DFT results

formula & symmetry & system & theory & result \\
\hline
ZnIn$_5$ & R32 & under biaxial strain of +1% in the (0001) plane, other dimensions fixed & r²SCAN & density of states within about 0.2 eV of the Fermi energy 0.442 states/eV per atom; avg. in-plane stress (+ = tension) 0.883 GPa \\
BaCuP & P6$_3$/mmc & - & GGA-PBE & density of states within about 0.2 eV of the Fermi energy 0.152 states/eV per atom \\